First-principles data

* Ca2Ag5F12 (calcium silver fluoride) (space group P-1): DFT (r2SCAN) bulk/shear modulus ratio 3.17, longitudinal sound velocity 3.30 km s⁻¹, shear wave velocity 1.56 km s⁻¹, average acoustic velocity 1.75 km s⁻¹, Debye temperature TD 215 K, amorphous limit of the lattice thermal conductivity 0.61 W/(m·K)
* Ag-Al-Sn compound AgAlSn (space group P2_1/m): DFT (r2SCAN) (remark: metallic, and in good metals electrons carry most of the heat) bulk/shear modulus ratio 3.34, longitudinal sound velocity 3.69 km s⁻¹, shear wave velocity 1.71 km s⁻¹, average acoustic velocity 1.92 km s⁻¹, Debye temperature TD 210 K, amorphous limit of the lattice thermal conductivity 0.53 W/(m·K)
* murashkoite (FeP): DFT (r2SCAN) (remark: metallic, and in good metals electrons carry most of the heat) bulk/shear modulus ratio 1.16, longitudinal sound velocity 7.57 km s⁻¹, shear wave velocity 4.79 km s⁻¹, average acoustic velocity 5.27 km s⁻¹, Debye temperature TD 698 K, amorphous limit of the lattice thermal conductivity 1.9 W/(m·K)
* GeTe3Zr (space group Pnma): r2SCAN+rVV10 bulk/shear modulus ratio 1.56, longitudinal sound velocity 2.67 km s⁻¹, shear wave velocity 1.57 km s⁻¹, average acoustic velocity 1.74 km s⁻¹, Debye temperature TD 164 K, amorphous limit of the lattice thermal conductivity 0.32 W/(m·K)
* Ca-Mg-Ag compound Ca3MgAg (space group P2_1/m): DFT (r2SCAN) (remark: metallic, and in good metals electrons carry most of the heat) bulk/shear modulus ratio 2.77, longitudinal sound velocity 3.82 km s⁻¹, shear wave velocity 1.89 km s⁻¹, average acoustic velocity 2.12 km s⁻¹, Debye temperature TD 197 K, amorphous limit of the lattice thermal conductivity 0.41 W/(m·K)
* LaTiN2 (lanthanum titanium nitride) (space group Pmmn): DFT (r2SCAN) (remark: metallic, and in good metals electrons carry most of the heat) bulk/shear modulus ratio 1.98, longitudinal sound velocity 6.69 km s⁻¹, shear wave velocity 3.68 km s⁻¹, average acoustic velocity 4.10 km s⁻¹, Debye temperature TD 507 K, amorphous limit of the lattice thermal conductivity 1.3 W/(m·K)
* Sr5W2N7 (space group P-1): DFT (r2SCAN) bulk/shear modulus ratio 2.11, longitudinal sound velocity 4.52 km s⁻¹, shear wave velocity 2.44 km s⁻¹, average acoustic velocity 2.72 km s⁻¹, Debye temperature TD 309 K, amorphous limit of the lattice thermal conductivity 0.76 W/(m·K)
* YbP5 (ytterbium phosphide) (space group P2_1/m): DFT (r2SCAN) (remark: metallic, and in good metals electrons carry most of the heat) bulk/shear modulus ratio 1.43, longitudinal sound velocity 4.70 km s⁻¹, shear wave velocity 2.83 km s⁻¹, average acoustic velocity 3.13 km s⁻¹, Debye temperature TD 342 K, amorphous limit of the lattice thermal conductivity 0.78 W/(m·K)